The reaction Hf-O + H2S → Hf-SH + H-O of one molecule with one Hf-O bond in HfSiO₄ glass (3-bond average, typical sites) was studied in r2SCAN+rVV10 (remark: barely checked against measurements; a learned potential made the glass; probably about 0.2 eV too low, to judge by coupled cluster on molecules; the search is unsure in glasses with a metal; many such bonds gave no path; at some sites the attacked bond doesn't fully break; at some sites it includes a lasting rearrangement of the glass), where its TS energy (relative to the isolated molecule and bare glass) equals 1.55 eV.

The reaction As-Se + HCl → As-Cl + H-Se of one molecule with one As-Se bond in As₂Se₃ glass (representative scissile bond of 2.41 Å, attacked As center 3-fold coordinated by Se, departing Se 2-fold by As with a bond angle of 93°) was studied in rev-vdW-DF2 on r2SCAN+rVV10 geometries (remark: barely checked against measurements; a learned potential made the glass; probably about 0.2 eV too low, to judge by coupled cluster on molecules; the highest of 2 saddles), where its TS energy (relative to the isolated molecule and bare glass) equals 0.76 eV.

Within PBE0-D3(BJ) on r2SCAN+rVV10 geometries, the reaction Nb-O + CH3OH → Nb-OCH3 + H-O of one molecule with one Nb-O bond in Nb₂O₅ glass (single typical site: bond length 2.15 Å, Nb under attack with 6 O neighbors, departing O with 3 Nb neighbors and angles to the bond of 118° and 131°) (remark: barely checked against measurements; a learned potential made the glass; other bonds change too; probably about 0.2 eV too low, to judge by coupled cluster on molecules; the search is unsure in glasses with a metal; the attacked bond doesn't fully break) is found to have a TS energy (relative to the isolated molecule and bare glass) of 1.81 eV.

The reaction O-H* + Co(iPr-amd)2 → O-Co(iPr-amd)* + HiPr-amd (first ligand exchange; iPr-amd = N,N'-diisopropylacetamidinato) on α-cristobalite SiO₂(101) surface with a single-silanol density of 4.9 nm⁻² (1.63 nm² slab cell) was studied in RPBE//r2SCAN+rVV10 (remark: r2SCAN+rVV10 missed its lab check on barriers; a spin crossing wasn't calculated), where its ΔE_TS with reactants at infinite separation as reference equals 1.10 eV, its backward barrier from the adsorbed products equals 0.50 eV and its E_a,overall incl. desorption (largest energy increase from any state to a later one) equals 1.10 eV.

Within PBE0-D3(BJ) on r2SCAN+rVV10 geometries, the reaction S-S + NH3 → S-NH2 + H-S of one molecule with one S-S bond in GeS₂ glass (one 2.02 Å bond taken as representative, with the attacked S bonded to 1 S and 1 Ge and the leaving S bonded to 1 S and 1 Ge at an angle of 105° to the bond) (remark: barely checked against measurements; a learned potential made the glass; probably about 0.2 eV too low, to judge by coupled cluster on molecules; the highest of 2 saddles) is found to have a TS energy (relative to the isolated molecule and bare glass) of 2.46 eV and an activation barrier ΔE‡ referenced to the molecule's most stable precursor state at the bond of 2.81 eV.

The etch step (*Ge)3GeBr + Br(g) → (*Ge)2GeBr2 + *Ge• (Br• breaking the Ge-Ge back bond) on Ge(111):H with one H per top Ge (lateral cell area of 1.25 nm²) was studied in HSE06-D3(BJ)//r2SCAN+rVV10 (remark: this method missed its lab check on barriers; a barrierless path may exist; its electronic state is in doubt; semilocal DFT tends to lower or remove radicals' barriers; the products lie above the transition state; the saddle covers only part of the step; the saddle may be that of another motion; without the halogen atom's spin-orbit coupling), where its saddle-point energy relative to the separated reactants equals -0.60 eV.

The etch step (*Si)2(*SiH)Si(NH2) + HCl(g) → (*Si)2SiCl(NH2) + *SiH2 (HCl breaking the Si-Si dimer bond) on Si(100)-(2×1), with one NH2 and one H on each dimer, and every NH2 on the same side of the row (1.18 nm² cell) was studied in HSE06-D3(BJ)//r2SCAN+rVV10 (remark: r2SCAN+rVV10 missed its lab check on barriers; a higher saddle may lie on the way), where its saddle-point energy relative to the separated-reactant asymptote equals 0.68 eV and its energy barrier for the reverse reaction equals 1.76 eV.

Within rev-vdW-DF2 on r2SCAN+rVV10 geometries, the reaction Si-O + NH3 → Si-NH2 + H-O of one molecule with one Si-O bond in La₂Si₂O₇ glass (2-bond average, typical sites) (remark: barely checked against measurements; a learned potential made the glass; probably about 0.2 eV too low, to judge by coupled cluster on molecules; the search is unsure in glasses with a metal; at some sites the attacked bond doesn't fully break; a higher saddle may lie on the way; at some sites it includes a lasting rearrangement of the glass) is found to have a TS energy (relative to the isolated molecule and bare glass) of 2.16 eV.